Computed values

At the GLLB-SC level, a two-dimensional crystal of PtZrTiS₆ (in-plane ε_xx = ε_yy = +3%) shows an effective mass of electrons of 1.13 mₑ.
According to DFT-PBEsol, Co₂HfV₂ (space group I4/mmm) has a cell volume per atom of 14.1 Å^3/atom.
According to r²SCAN+D3(BJ), Mg₂SbSe₂ (space group P6₃/mmc) (lattice parameters set to Mg₂SbTe₂ values) (remark: doubtful) has a DOS within ~0.2 eV of E_F of 1.183 states/eV per atom.
At the PET-OMAD-S (machine-learned potential) level, TaNbN2 (space group P-6) shows an elastic tensor component C44 of 183.7 GPa, a Poisson's ratio ν_H in the Hill approximation of 0.262, a polycrystalline longitudinal elastic wave velocity v_l of 6.709 km/s, a polycrystalline transverse sound velocity of 3.810 km/s and a Debye temperature from elastic wave velocities of 562.5 K.
At the SCAN level, TaWSSe₃ (space group P3m1) shows a DOS within ~0.2 eV of E_F of 0.426 states/eV per atom.
At the DFT-PBE level, CrReO₆ (space group P4/mmm) (at a pressure of 10 GPa) shows a lattice constant a of 3.657 Å, a unit cell dimension c of 7.288 Å, a density of 5.694 g cm⁻³, a mean nearest-neighbour distance of 1.825 Å and a relative volume variation of -4.227 %.
According to PW91, FeGa2Te4 (space group P-42m) (+2% biaxial strain in the (001) plane) has a net magnetic moment μ of 0.00 μ_B/atom.
At the DFT-PBEsol level, InNaO (space group P4/mmm) shows a DOS within ~0.4 eV of E_F of 0.228 states/eV per atom and a highest Γ-point phonon frequency of the simulation cell of 323.1 cm-1.
According to PET-MAD-S 1.6 (machine-learned potential), GeSiCSn (space group Cm) ((001) in-plane biaxial strain of -3%) has a strain energy per atom of 18.53 meV/atom and an average in-plane stress (σ_xx + σ_yy)/2 (tensile > 0) of -5.585 GPa.
According to DFT-PBEsol, WMoRu₅Ir (space group Amm2) ([100], [001] shear strain component = +3.6%) has a DOS within ~0.2 eV of E_F of 0.853 states/eV per atom, a strain energy per atom of 11.17 meV/atom and a shearing stress (τ) of 7.068 GPa.
At the AM05 level, MnFe4Ni11 (space group Cm) shows a net magnetic moment μ of 1.31 μ_B/atom.
According to DFT-r2SCAN, Sr₂TiRuO₆ (space group P4/mmm) has a ΔE_f of -2.78 eV/atom.
According to PET-OMat-S (machine-learned potential), Fe4Pd2AlBi (space group R3m) has a ΔE_f of 0.00 eV/atom.
According to DFT-r2SCAN, CoPd (space group P3m1) (treated as non-magnetic) (remark: doubtful: it includes the strain energy of another functional's geometry) has a ΔE vs. the FM-initialized calculation of 737.3 meV per Co atom.
According to r²SCAN+D3(BJ), HfTi₄S₃Se₇ (space group P3m1) ((0001) in-plane biaxial strain of +1.2%) has a (0001) out-of-plane strain of -0.696 %.
According to PBE+D3(BJ), 2H-WSe2 (space group P63/mmc) (+3% biaxial strain in the (0001) plane) (remark: doubtful) has a mean high-frequency relative permittivity of 13.42.